First-principles data

Sc5Te3(100) surface (space group Pnma) | DFT (r2SCAN) | surface energy 0.8 J/m2
sulvanite-type Cu3VTe4 (space group P-43m), (311) surface | r2SCAN+rVV10 (remark: may be polar) | surface energy 0.7 J/m2
cubic Laves phase ErAl2(110) surface | DFT (r2SCAN) | surface energy 1.5 J/m2
Sc2Ir3Al(10-13) surface (space group P-3m1) | DFT (r2SCAN) | surface energy 2.3 J/m2